Q: What does DFT-PBEsol give for ZrW2B6 (R-3m)?
A: The bulk modulus is 302 GPa.

Task: estimate the r2SCAN+rVV10 result for BAsO3 (R3).
Answer: bulk modulus 36 GPa

Task: estimate the DFT-r2SCAN result for intermetallic Fe₃Pt₄Cu (P4/mmm).
Answer: bulk modulus 218 GPa

Task: estimate the DFT-r2SCAN result for hafnium manganese phosphide (HfMn₄P₂) (P4₂/mnm).
Answer: bulk modulus 128 GPa

Task: estimate the DFT-r2SCAN result for intermetallic Mn₂Al (I4/mmm).
Answer: bulk modulus 87 GPa

Q: What does DFT-r2SCAN give for SiF₄ (I4̄3m)?
A: The bulk modulus is 8 GPa.

Q: What does DFT-r2SCAN give for K2NiF4-type Sr₂MoO₄?
A: The bulk modulus is 145 GPa.

Q: What does r2SCAN+rVV10 give for CdZn₂TeSe₂ (Cc)?
A: The bulk modulus is 58 GPa.

Q: What does DFT-r2SCAN give for Ti₄B₂N (P2₁)?
A: The bulk modulus is 209 GPa.

Q: What does DFT-r2SCAN give for ruthenium boride (Ru₇B₃) (P6₃mc)?
A: The bulk modulus is 313 GPa.

Task: estimate the DFT-r2SCAN result for intermetallic MnFeRuSn (I4̄m2).
Answer: bulk modulus 149 GPa

Q: What does DFT-r2SCAN give for terbium iron silicide (Tb₃Fe₂Si₃) (Cmcm)?
A: The bulk modulus is 91 GPa.

Q: What does DFT-PBEsol give for NiAl₅Si₂P₈ (I4̄m2)?
A: The bulk modulus is 94 GPa.

Task: estimate the r2SCAN+U result for MnSi₂B₂O₈ (P3̄c1).
Answer: bulk modulus 147 GPa

Task: estimate the DFT-r2SCAN result for yttrium scandium iron silicide (YScFe₂Si₂) (P4/nmm).
Answer: bulk modulus 91 GPa

Q: What does r2SCAN+U give for Gd2Mn2O7 (Fd-3m)?
A: The bulk modulus is 200 GPa.